Relaxed structures from a DFT study of a free-standing (100) film of 8 cation layers cut from rock salt (Fm-3m) ZnO; 2×2 cell, with 4 H2O taken up on each face per 36 Å² cell

They can include metastable forms, forms that only their symmetry keeps from distorting, and reference structures, such as a clean host or a free molecule. Many lattices were held, and may come from another functional. Learned potentials proposed many of the starting structures, and made any amorphous part.

A film (16 H, 40 O and 32 Zn atoms), relaxed in r2SCAN+rVV10:
88
Lattice="6.0236 0 0 0 6.0236 0 0 0 34.3" pbc="T T F"
H 1.837 3.944 7.007
H 1.25 0.463 7.09
H 4.088 2.087 7.198
H 5.601 4.481 7.205
O 1.117 1.41 7.307
H 0.118 1.469 7.321
O 1.752 4.785 7.473
O 4.502 1.294 7.559
O 4.825 4.268 7.739
Zn 3.488 5.664 7.74
H 5.663 3.378 8.857
H 3.621 3.46 8.969
H 5.529 5.381 9.099
Zn 1.529 1.488 9.459
O 2.936 0.09 9.623
O 0.126 2.938 9.607
O 3.034 3 9.592
Zn 1.605 4.542 9.649
Zn 4.52 1.429 9.689
O 0.014 5.984 9.682
O 1.501 1.537 11.672
O 4.533 1.517 11.73
O 1.529 4.507 11.734
Zn 3.05 5.997 11.736
Zn 3.058 3.041 11.795
Zn 6.01 3.049 11.77
Zn 6.012 5.98 11.798
O 4.528 4.509 11.898
O 0.026 0.02 13.898
O 3.005 0.022 13.885
Zn 1.514 1.508 13.856
Zn 4.525 1.505 13.909
O 0.023 2.996 13.91
O 3.006 2.992 13.913
Zn 1.518 4.518 13.907
Zn 4.522 4.519 13.924
Zn 0.016 0.005 16.036
Zn 3.01 0.007 16.028
O 1.514 1.503 16.043
O 4.526 1.503 16.038
Zn 0.016 3.006 16.03
Zn 3.011 3.006 16.037
O 1.515 4.521 16.022
O 4.525 4.522 16.022
Zn 1.513 1.505 18.164
Zn 4.525 1.505 18.157
O 0.018 3.016 18.16
O 3.009 3.015 18.163
Zn 1.514 4.518 18.165
Zn 4.524 4.517 18.155
O 0.018 6.019 18.169
O 3.009 6.02 18.165
O 4.525 1.507 20.248
Zn 3.025 -0.001 20.291
O 1.514 1.508 20.323
Zn 0.001 3.013 20.291
Zn 3.025 3.011 20.31
O 1.516 4.516 20.328
O 4.523 4.515 20.253
Zn 0.001 6.021 20.307
O 3.091 0.005 22.445
Zn 1.508 1.502 22.409
Zn 4.532 1.501 22.383
O 3.086 3.006 22.447
O 5.962 3.015 22.447
Zn 1.514 4.517 22.41
Zn 4.52 4.514 22.389
O 5.967 6.02 22.432
O 1.491 1.492 24.398
O 1.538 4.509 24.397
Zn 2.939 0.012 24.582
Zn 0.093 3.024 24.585
O 4.461 1.665 24.748
Zn 2.838 2.969 24.739
O 4.604 4.682 24.743
Zn 0.193 5.984 24.768
H 4.621 1.405 25.679
H 4.415 4.405 25.666
O 2.783 0.073 26.67
O 0.111 0.484 26.687
O 0.267 3.081 26.672
O 2.949 3.498 26.66
H 1.819 0.285 26.816
H 1.231 3.298 26.807
H 0.2 2.105 26.891
H 2.855 5.12 26.886
H 3.387 2.891 27.264
H 5.696 5.902 27.293

A film (16 H, 40 O and 32 Zn atoms), relaxed in r2SCAN+rVV10:
88
Lattice="6.0236 0 0 0 6.0236 0 0 0 34.3" pbc="T T F"
H 1.629 1.852 6.978
H 4.641 4.158 6.988
H 5.424 1.319 7.371
H 2.411 4.691 7.373
H 1.222 5.726 7.449
H 4.234 0.285 7.452
O 4.448 1.25 7.59
O 1.022 1.415 7.584
O 4.034 4.596 7.591
O 1.435 4.762 7.59
H 0.106 2.909 8.585
H 3.12 3.117 8.59
Zn 1.548 1.322 9.503
O 2.849 2.938 9.515
O 5.863 3.082 9.513
Zn 4.561 4.701 9.511
Zn 4.507 1.422 9.676
Zn 1.495 4.601 9.678
O 0.013 0.023 9.862
O 3.023 5.999 9.862
Zn 0.001 0.006 11.849
O 1.509 1.572 11.82
O 4.514 1.577 11.808
O 1.502 4.447 11.813
O 4.522 4.452 11.814
Zn 3.013 6.023 11.849
Zn 0.003 3.006 11.87
Zn 3.016 3.019 11.869
O 6.02 0.001 13.929
Zn 1.507 1.513 13.946
Zn 4.519 4.513 13.947
O 3.014 6.023 13.928
Zn 4.516 1.512 13.962
O 3.015 3.013 14.005
O 6.02 3.011 14.005
Zn 1.505 4.513 13.961
Zn 0.003 -0.001 16.09
O 1.506 1.491 16.078
O 4.518 1.491 16.095
Zn 0.003 3.011 16.094
Zn 3.01 3.011 16.095
O 1.506 4.53 16.08
O 4.518 4.53 16.094
Zn 3.01 6.023 16.089
Zn 1.507 1.501 18.217
Zn 4.519 1.501 18.211
O 0.014 3.009 18.211
O 2.998 3.009 18.213
Zn 1.507 4.518 18.219
Zn 4.518 4.518 18.209
O 0.014 6.021 18.228
O 2.998 6.021 18.227
O 4.519 1.504 20.302
Zn 6.018 3.009 20.346
O 4.517 4.51 20.302
Zn 3.018 6.02 20.348
O 1.505 1.505 20.38
Zn 3.018 3.006 20.36
O 1.507 4.511 20.38
Zn 6.018 6.018 20.361
Zn 4.523 1.496 22.44
Zn 4.511 4.507 22.44
Zn 1.503 1.5 22.459
O 3.077 3.001 22.493
O 5.952 3.009 22.5
Zn 1.509 4.511 22.459
O 3.082 6.021 22.497
O 5.957 6.013 22.49
O 1.481 1.485 24.446
O 1.527 4.499 24.446
Zn 2.925 0.004 24.636
Zn 0.083 3.015 24.634
O 4.444 1.655 24.795
Zn 2.828 2.962 24.795
O 4.586 4.668 24.794
Zn 0.18 5.974 24.797
H 4.62 1.388 25.722
H 4.411 4.4 25.721
O 2.758 0.055 26.722
O 0.081 0.47 26.719
O 0.249 3.067 26.718
O 2.925 3.481 26.718
H 1.793 0.268 26.861
H 0.178 2.091 26.935
H 1.214 3.28 26.857
H 2.829 5.102 26.937
H 3.363 2.872 27.32
H 5.665 5.886 27.322

A film (16 H, 40 O and 32 Zn atoms), relaxed in r2SCAN+rVV10:
88
Lattice="6.0236 0 0 0 6.0236 0 0 0 34.2" pbc="T T F"
H 5.108 4.847 6.996
H 2.563 4.261 7.077
H 0.941 1.074 7.182
H 4.571 2.588 7.19
H 1.557 3.129 7.307
O 1.616 4.128 7.294
O 1.733 1.489 7.543
O 4.267 4.763 7.461
Zn 3.386 0.475 7.725
O 4.783 1.811 7.725
H 5.673 2.65 8.842
H 5.592 0.608 8.952
H 3.671 2.516 9.085
Zn 1.542 4.539 9.446
O 0.028 0.022 9.576
O 0.089 3.137 9.592
Zn 4.511 4.617 9.635
O 2.937 5.947 9.609
Zn 1.597 1.507 9.674
O 3.066 3.024 9.667
Zn 3.053 0.038 11.721
O 1.507 1.52 11.716
O 1.488 4.512 11.656
O 4.541 4.54 11.716
Zn 6.008 0.046 11.778
Zn 3.066 3.001 11.782
Zn 5.998 2.997 11.754
O 4.538 1.517 11.881
Zn 1.51 4.525 13.837
Zn 1.513 1.512 13.892
Zn 4.523 1.509 13.906
O 0.022 3.036 13.893
O 3.001 3.039 13.881
Zn 4.524 4.529 13.891
O 0.026 6.015 13.895
O 2.999 6.014 13.867
O 1.514 1.511 16.012
O 4.519 1.51 16.002
Zn 0.012 3.024 16.011
Zn 3.009 3.024 16.015
O 1.514 4.525 16.021
O 4.519 4.525 16.014
Zn 0.012 6.022 16.016
Zn 3.008 6.021 16.01
O 0.009 0.003 18.142
O 3.011 0.003 18.147
Zn 4.521 1.51 18.126
O 0.009 3.019 18.138
O 3.011 3.019 18.143
Zn 1.51 4.522 18.137
Zn 4.521 4.521 18.148
Zn 1.51 1.511 18.15
O 4.524 1.514 20.219
Zn 0.002 0.001 20.27
Zn 3.016 0.003 20.275
O 1.508 1.515 20.281
Zn 0.003 3.02 20.275
Zn 3.016 3.019 20.273
O 1.509 4.521 20.302
O 4.522 4.519 20.267
Zn 4.528 1.515 22.294
O 3.057 0.036 22.398
O 5.989 0.029 22.398
Zn 1.503 1.512 22.433
O 3.053 2.99 22.413
O 5.989 2.992 22.424
Zn 1.508 4.521 22.383
Zn 4.524 4.522 22.45
O 1.533 4.521 24.428
O 1.472 1.476 24.474
Zn 2.958 3.066 24.549
O 4.542 4.555 24.54
Zn 0.061 3.088 24.612
Zn 0.061 5.97 24.552
Zn 2.966 5.992 24.552
O 4.406 1.531 24.746
H 4.564 1.582 25.699
O 0.145 2.766 26.667
O 0.115 0.245 26.783
H 1.648 2.994 26.796
O 2.677 3.09 26.783
O 2.899 5.862 26.821
H 0.093 1.274 26.869
H 2.996 4.889 26.896
H 1.935 5.988 26.946
H 3.004 2.287 27.204
H 5.646 3.382 27.187
H 5.329 5.935 27.189

A film (16 H, 40 O and 32 Zn atoms), relaxed in r2SCAN+rVV10:
88
Lattice="6.0236 0 0 0 6.0236 0 0 0 34.3" pbc="T T F"
H 4.648 1.868 6.993
H 1.638 4.166 7
H 2.421 1.332 7.384
H 5.433 4.7 7.385
H 1.231 0.297 7.463
H 4.243 5.734 7.459
O 1.445 1.261 7.603
O 4.041 1.426 7.596
O 1.03 4.606 7.602
O 4.457 4.771 7.601
H 3.126 2.913 8.599
H 0.115 3.123 8.601
Zn 4.567 1.326 9.515
O 5.867 2.945 9.526
O 2.858 3.089 9.526
Zn 1.555 4.707 9.522
Zn 1.501 1.427 9.689
Zn 4.513 4.606 9.689
O 3.032 0.029 9.874
O 0.018 6.005 9.874
O 1.507 1.581 11.821
O 4.527 1.576 11.834
O 1.516 4.457 11.828
O 4.519 4.451 11.825
Zn 0.006 0.002 11.863
Zn 3.018 0.008 11.863
Zn 0.009 3.022 11.879
Zn 3.021 3.01 11.88
O 0.004 0.003 13.943
O 3.012 0.005 13.943
Zn 1.507 1.515 13.975
Zn 4.521 1.515 13.963
O 0.005 3.016 14.019
O 3.012 3.013 14.019
Zn 1.509 4.515 13.962
Zn 4.519 4.515 13.975
Zn 3.013 0.001 16.106
Zn 6.022 0.001 16.107
O 1.506 1.495 16.111
O 4.517 1.495 16.103
Zn 3.012 3.014 16.112
Zn 6.022 3.015 16.111
O 1.506 4.533 16.107
O 4.516 4.533 16.096
Zn 1.502 1.504 18.226
Zn 4.515 1.504 18.24
O 3.016 3.017 18.233
O 6.013 3.018 18.229
Zn 1.503 4.521 18.24
Zn 4.515 4.521 18.231
O 3.017 6.019 18.244
O 6.012 6.019 18.243
O 1.498 1.505 20.318
O 4.516 1.507 20.375
Zn 3.006 3.014 20.371
Zn 6.02 3.015 20.367
O 1.498 4.518 20.362
O 4.514 4.515 20.401
Zn 3.008 6.02 20.368
Zn 6.018 6.019 20.373
Zn 1.495 1.497 22.402
O 0.024 0.02 22.524
O 2.975 0.023 22.501
Zn 4.515 1.506 22.526
O 0.035 2.987 22.505
O 2.964 2.984 22.496
Zn 1.5 4.519 22.543
Zn 4.513 4.513 22.488
O 4.511 1.534 24.568
Zn 5.981 3.056 24.643
O 1.511 4.527 24.633
O 4.502 4.497 24.551
Zn 3.064 5.98 24.639
Zn 3.059 3.055 24.659
Zn 5.945 5.941 24.71
O 1.56 1.533 24.816
H 1.407 1.327 25.753
O 5.89 0.35 26.743
O 3.328 0.139 26.849
H 4.355 0.18 26.86
O 0.002 2.907 26.884
H 5.902 1.897 26.974
O 2.872 3.019 26.987
H 1.907 3.156 27.056
H 5.181 3.315 27.112
H 3.004 2.071 27.181
H 3.108 5.288 27.196
H 0.363 5.773 27.307

A film (16 H, 40 O and 32 Zn atoms), relaxed in r2SCAN+rVV10:
88
Lattice="6.0236 0 0 0 6.0236 0 0 0 34.4" pbc="T T F"
H 4.168 1.385 6.979
H 1.871 4.398 6.992
H 1.334 0.602 7.374
H 0.298 1.791 7.448
H 4.702 3.613 7.37
H 5.736 4.804 7.45
O 1.262 1.579 7.59
O 4.608 1.992 7.582
O 4.772 4.59 7.587
O 1.43 5.005 7.594
H 3.116 2.908 8.587
H 2.904 5.915 8.593
O 3.088 0.166 9.517
Zn 4.704 1.466 9.501
O 2.944 3.176 9.515
Zn 1.323 4.477 9.514
Zn 1.423 1.52 9.679
Zn 4.603 4.532 9.677
O 5.999 3.001 9.864
O 0.024 6.015 9.863
O 1.578 1.512 11.811
O 4.455 1.503 11.827
O 1.573 4.514 11.816
O 4.449 4.523 11.815
Zn 0.004 0.001 11.853
Zn 3.019 3.009 11.871
Zn 6.021 3.011 11.853
Zn 3.007 6.021 11.87
O 0.005 0.001 13.934
O 0.003 3.013 13.936
O 3.007 0 14.009
Zn 1.513 1.507 13.968
Zn 4.512 1.505 13.953
O 3.01 3.012 14.01
Zn 1.513 4.518 13.953
Zn 4.513 4.52 13.967
O 1.495 1.504 16.105
O 4.53 1.503 16.088
Zn 3.015 3.012 16.103
Zn 6.021 3.012 16.099
O 1.494 4.518 16.103
O 4.53 4.519 16.088
Zn 3.014 6.022 16.105
Zn 6.022 6.022 16.099
Zn 1.503 1.505 18.22
Zn 4.521 1.505 18.23
O 3.026 3.012 18.224
O 6.009 3.012 18.232
Zn 1.502 4.514 18.225
Zn 4.521 4.515 18.228
O 3.026 6.019 18.231
O 6.01 6.019 18.238
O 1.504 1.509 20.306
O 1.502 4.507 20.325
O 4.522 1.508 20.389
Zn 0.003 3.008 20.375
Zn 3.008 3.01 20.363
O 4.524 4.509 20.4
Zn 0.006 6.02 20.364
Zn 3.006 6.019 20.366
Zn 1.518 1.498 22.425
O 0.076 0.012 22.512
O 2.95 0.005 22.474
Zn 4.5 1.49 22.485
O 0.074 2.992 22.538
O 2.95 2.999 22.518
Zn 1.51 4.512 22.475
Zn 4.502 4.526 22.474
O 4.543 4.524 24.446
O 4.512 1.49 24.494
Zn 3.132 3.022 24.702
Zn 5.874 2.973 24.704
O 1.591 4.619 24.744
Zn 5.935 6.02 24.651
O 1.554 1.566 24.864
Zn 3.159 6.021 24.878
H 1.345 4.352 25.662
H 1.46 1.506 25.829
O 0.071 3.413 26.644
O 5.893 0.028 26.738
O 3.331 3.228 26.782
O 3.305 5.844 26.844
H 4.895 0.101 26.905
H 4.31 3.13 26.887
H 0.026 5.091 26.949
H 3.218 4.215 26.958
H 0.519 2.809 27.245
H 2.792 0.393 27.421

A film (16 H, 40 O and 32 Zn atoms), relaxed in r2SCAN+rVV10:
88
Lattice="6.0236 0 0 0 6.0236 0 0 0 34.2" pbc="T T F"
H 4.841 3.936 7.016
H 4.253 0.456 7.101
H 1.067 2.081 7.203
H 2.582 4.474 7.211
O 4.121 1.403 7.318
H 3.122 1.464 7.33
O 4.757 4.777 7.483
O 1.482 1.289 7.563
O 1.806 4.262 7.747
Zn 0.469 5.659 7.746
H 2.643 3.372 8.865
H 0.602 3.452 8.974
H 2.51 5.373 9.105
Zn 4.534 1.479 9.469
O 5.942 0.083 9.629
O 3.13 2.931 9.615
O 0.017 2.992 9.598
Zn 1.502 1.422 9.696
Zn 4.611 4.533 9.656
O 3.018 5.977 9.688
O 1.515 1.511 11.737
O 4.509 1.529 11.674
O 4.537 4.501 11.737
Zn 0.033 5.991 11.742
Zn 0.043 3.036 11.798
Zn 2.993 3.044 11.775
Zn 2.996 5.975 11.802
O 1.512 4.506 11.904
O 3.038 0.016 13.901
O 6.01 0.019 13.893
Zn 1.511 1.503 13.912
Zn 4.523 1.505 13.858
O 3.035 2.993 13.908
O 6.011 2.988 13.915
Zn 1.508 4.515 13.928
Zn 4.527 4.514 13.911
Zn -0.001 0.005 16.03
Zn 3.023 0.004 16.034
O 1.515 1.505 16.031
Zn 0 3.003 16.035
Zn 3.022 3.004 16.033
O 1.515 4.516 16.016
O 4.52 4.515 16.034
O 4.519 1.505 16.054
O 0.012 6.019 18.146
Zn 1.505 1.498 18.167
Zn 4.53 1.499 18.161
O 0.013 3.015 18.163
O 3.01 3.014 18.178
Zn 1.506 4.523 18.16
Zn 4.529 4.523 18.166
O 3.011 6.02 18.167
Zn 0.005 0 20.339
Zn 3.018 0.004 20.288
O 1.491 1.488 20.31
O 4.545 1.489 20.279
Zn 0.008 3.012 20.287
Zn 3.017 3.009 20.271
O 1.494 4.538 20.301
O 4.541 4.534 20.286
O 3.031 3.01 22.296
Zn 4.499 1.542 22.4
Zn 1.559 4.493 22.396
Zn 4.489 4.492 22.425
O 3.034 0.013 22.462
Zn 1.543 1.531 22.458
O 6.022 3.016 22.462
O 6.003 6.01 22.524
Zn 3.002 0.092 24.545
Zn 0.088 3.004 24.503
O 1.558 4.52 24.509
O 1.428 1.42 24.57
O 4.543 1.518 24.603
O 4.604 4.632 24.586
Zn 0.033 0.011 24.73
H 2.163 4.011 25.09
H 4.084 2.104 25.228
H 4.164 4.145 25.336
Zn 1.876 1.972 26.455
O 3.273 3.307 26.454
O 0.222 2.985 26.636
O 2.757 0.235 26.717
H 0.048 4.624 26.87
O 0.109 5.623 26.882
H 5.453 2.571 26.996
H 3.06 4.085 26.988
H 1.056 5.755 27.098
H 3.598 0.319 27.184
